{"formula": "Ag2BeSnTe4", "sg": "I-42m", "xc": "r²SCAN+rVV10", "worst-axis resistivity scaling figure of merit ρ0 × λ [×10⁻¹⁶ Ω m²]": 520}
{"formula": "TiVCr", "sg": "I4mm", "xc": "r2SCAN meta-GGA", "worst-axis resistivity scaling figure of merit ρ0 × λ [×10⁻¹⁶ Ω m²]": 23.5}